RhIrHfSc (space group #216) by PBEsol+DMFT → largest screened d-shell local moment in the paramagnetic phase 0.086 μB, maximum equal-time d-shell moment 1.202 μB, quasiparticle mass renormalization 1.056
NbCoNiAl (space group F-43m), +2% uniaxial strain along [111] by PBEsol+DMFT → largest screened d-shell local moment in the paramagnetic phase 0.481 μB, maximum equal-time d-shell moment 1.724 μB, quasiparticle mass renormalization 1.572
ilmenite-type NbLiO<sub>3</sub> (space group #148) by PBEsol+DMFT → largest screened d-shell local moment in the paramagnetic phase 0.040 μB, maximum equal-time d-shell moment 1.366 μB
NbWRu6Si4 (space group I4/mmm) by PBEsol+DMFT → largest screened d-shell local moment in the paramagnetic phase 0.071 μB, maximum equal-time d-shell moment 1.700 μB, quasiparticle mass renormalization 1.081